Simulation summary

Q: What does HSE06 on r²SCAN geometries give for an O atom (bonded to 2 In and 2 Ga; 3.30 Å from the defect) at interstitial H (charge -1; as H on metal; nearest metals In at 1.8 Å, In at 2.1 Å, Zn at 2.9 Å, In at 3.4 Å and In at 3.5 Å) in underdense amorphous InGaZnO₄ of density 5.53 g/cm³ (remark: such values missed their lab check; a learned potential made the glass; usually not the lowest form at this charge)?
A: The quadrupole coupling C_Q of ¹⁷O is 2.83 MHz.